{"formula": "SiC", "sg": "R-3m", "case": "(11-20) surface, 7.7 Å film", "xc": "DFT-PBEsol", "electron work function [eV]": 4.9, "expt.": "SiC (phase not stated): work function 3.5 eV (effective Richardson value, thermionic emission)"}
{"formula": "GeSiO4", "sg": "#65", "case": "Ta substituting for Ge (Ta_{Ge}), 1 out of 4", "xc": "DFT-r2SCAN", "lattice constant a [Å]": 6.074, "lattice parameter b [Å]": 6.205, "unit cell dimension c [Å]": 2.836, "doped-site bond distance d_avg, averaged over the 6 nearest neighbours [Å]": 1.994, "relative change in volume per atom [%]": 4.181}
{"formula": "zincblende aluminum antimonide", "case": "(110) facet, 6.6 Å thin film", "xc": "HSE06@PBE", "conduction band minimum below the vacuum level [eV]": 4.6, "expt.": "electron affinity 3.65 eV (single crystal, (110) face, photoelectric threshold minus gap)"}
{"formula": "Nowotny–Juza lithium zinc arsenide", "xc": "DFT-PBEsol", "remark": "doubtful", "static relative permittivity": 19, "expt.": "static permittivity 10 (zincblende)"}
{"formula": "magnesium germanium nitride (MgGeN2)", "sg": "#160", "case": "(11-20) facet, 9.6 Å thin film", "xc": "r²SCAN+D3(BJ)", "remark": "doubtful: it includes the strain energy of another functional's geometry", "surface formation energy [J/m²]": 1.5}
{"formula": "WMo3S8", "sg": "#8", "case": "2D sheet, number of layers: 2", "xc": "DFT-PBE", "remark": "doubtful", "conduction band minimum below the vacuum level [eV]": 4.2}
{"formula": "LiBeAs", "sg": "#129", "case": "(100) facet, 11.3 Å thin film", "xc": "DFT-PBE", "surface formation energy [J/m²]": 0.6}
{"formula": "Cs3HF2", "sg": "#71", "xc": "PBEsol+D3(BJ)", "hole effective mass (harmonic mean over directions) [m0]": 1.692}
{"formula": "W2MoGe2Si4", "sg": "#8", "case": "Ga substituting for Si (Ga_{Si}) (next to 2 Ge, 3 Mo, 3 Si and 2 W), 1 out of 12", "xc": "vdW-DF-cx", "average DOS within approximately ±0.4 eV of the Fermi level [states/eV per atom]": 0.198}
{"formula": "VHfS4", "sg": "P2/m", "case": "sheet, 1 layer", "xc": "PBE+D3(BJ)", "mean nearest-neighbour distance [Å]": 2.424, "distance between the outermost atomic planes [Å]": 2.985, "lattice constant a [Å]": 3.424, "lattice parameter b [Å]": 5.945}
{"formula": "MgCd2ZnSe4", "sg": "#82", "case": "neutral Cd-site vacancy (V_{Cd}) (site 2 of 2), relative to the pure elements, supercell of 32 atoms", "xc": "DFT-PBE", "formation energy [eV]": 3.4}
{"formula": "CdZnS2", "sg": "#115", "case": "Ag substituting for Cd (Ag_{Cd}), 1 out of 8", "xc": "PET-OMAD-S (machine-learned potential)", "substitution energy [eV]": 1.6}
{"formula": "Be3CuO4", "sg": "#38", "case": "Cl substituting for O (Cl_{O}) (next to 4 Be), 1 out of 16", "xc": "DFT-r2SCAN", "remark": "doubtful: it includes the strain energy of another functional's geometry", "substitution energy [eV]": 1.9}
{"formula": "CdHgSSe", "sg": "#156", "case": "(11-20) facet, 6.5 Å thin film", "xc": "DFT-PBE", "theoretical band gap [eV]": 1.5}
{"formula": "4H-zinc sulfide", "case": "(10-10) facet, 13.3 Å thin film", "xc": "DFT-PBE", "surface formation energy [J/m²]": 0.5}
{"formula": "cesium hydrogen selenate (CsHSeO4)", "sg": "#14", "xc": "DFT-PBE", "V/N [Å³/atom]": 20}
{"formula": "TiWAl2Sn2", "sg": "#9", "xc": "DFT-PBEsol", "average DOS within approximately ±0.4 eV of the Fermi level [states/eV per atom]": 0.543}
{"formula": "W4S7Se", "sg": "#6", "case": "neutral Se on the S site (Se_{S}) (site 5 of 7), periodic cell with 24 atoms", "xc": "PBE+D3(BJ)", "mean outward NN displacement Δr around the defect [Å]": 0.021, "greatest distance moved by any host atom [Å]": 0.022}
{"formula": "PbGeSi14", "sg": "#111", "case": "In substituting for Si (In_{Si}) (site 5 of 5), 1 out of 28", "xc": "rSCAN", "remark": "doubtful", "total magnetic moment per cell [μ_B]": 0.259, "highest spin magnetic moment among all atomic sites [μ_B]": 0.019}
{"formula": "Bi2Sb4Te9", "case": "neutral Sb-on-Te antisite (site 3 of 9) in a sheet, 30-atom cell, from the pure elements", "xc": "DFT-PBEsol", "remark": "doubtful", "formation energy [eV]": 1.1}
{"formula": "chalcopyrite CuGaS2", "sg": "I-42d", "xc": "DFT-PBEsol", "theoretical width of the largest electronic gap close to EF [eV]": 0.710, "theoretical energy separation between the highest filled and lowest empty states [eV]": 0.710, "expt.": "band gap 2.4 eV (chalcopyrite, direct)"}
{"formula": "C49 zirconium disilicide", "case": "(110) facet, 14.3 Å thin film", "xc": "DFT-PBEsol", "average DOS within approximately ±0.2 eV of the Fermi level [states/eV per atom]": 0.343}
{"formula": "KNi2Se2", "sg": "#139", "case": "(101) facet, 11.1 Å thin film", "xc": "DFT-PBEsol", "electron work function [eV]": 4.3}
{"formula": "In4N3Sb", "sg": "#25", "xc": "DFT-PBE", "remark": "doubtful", "average DOS within approximately ±0.4 eV of the Fermi level [states/eV per atom]": 0.166}
{"formula": "fcc lanthanum", "sg": "#225", "xc": "DFT-r2SCAN", "average DOS within approximately ±0.4 eV of the Fermi level [states/eV per atom]": 1.651}
{"formula": "chalcopyrite AgGaS2", "sg": "I-42d", "case": "(110) surface, 8.2 Å film", "xc": "PBE0@PBE", "theoretical direct band gap [eV]": 3.426, "expt.": "bulk AgGaS2 (I-42d): band gap 2.62 eV (298 K)"}
{"formula": "B1 lead sulfide", "case": "(110) facet, 6.3 Å thin film", "xc": "optB86b-vdW", "remark": "doubtful: it includes the strain energy of another functional's geometry", "surface formation energy [J/m²]": 0.8}
{"formula": "scheelite-type lead tungstate", "xc": "LAK", "hole effective mass (harmonic mean over directions) [m0]": 1.501}
{"formula": "Ga3Al2BP6", "sg": "#8", "xc": "DFT-PBE", "mean separation ⟨d⟩ between boron and its 4 closest neighbors [Å]": 2.050, "mean separation ⟨d⟩ between aluminum and its 4 closest neighbors [Å]": 2.400}
{"formula": "In3GaO6", "sg": "#146", "case": "neutral In on the Ga site (In_{Ga}), relative to the pure elements, supercell of 40 atoms", "xc": "SevenNet-l3i5 (machine-learned potential)", "formation energy [eV]": 0.7}
{"formula": "Se", "sg": "P3121", "case": "As substituting for Se, 1 in 27", "xc": "PBE+D3(BJ)", "substitution energy [eV]": 0.2}
{"formula": "Ge5SiN8", "sg": "#166", "case": "neutral N-site vacancy (V_{N}) (next to 3 Ge and 1 Si), relative to the pure elements, supercell of 28 atoms", "xc": "DFT-PBEsol", "formation energy [eV]": 2.7}